Simulation summary

With PBEsol+D3(BJ), we obtain for Ba2Ge3Sn in #25 a formation energy from the elements of -0.60 eV/atom. With HSE06, we obtain for In2SbTe in #123 a formation energy from the elements of -0.21 eV/atom.